Calculated properties

Q: What does PBEsol ΔSCF on r2SCAN+rVV10 geometries give for a surface Hf atom (bonded to 6 O, and to N of the adsorbate; 1.8 Å below the adsorbate-free surface's top heavy atom; one of 2 alike) beside the adsorbed product of the step O-Hf(C5H5)(NMe2)2* + O → O-Hf(C5H5)(NMe2)(NMeCH2)* + OH (earlier: HfCp(NMe2)3 binds at O-H and loses NMe2 as HNMe2) on hydroxylated m-HfO2(-111) with terminal and bridging OH coverages of 2.3 and 2.3 nm⁻² (surface coverage 0.76 nm⁻²) (remark: its lab check passed, but had no case like this; the product may have lower forms; less sure for a transition metal in a compound)?
A: The Hf 4f7/2 CLS relative to the substrate component is -0.09 eV.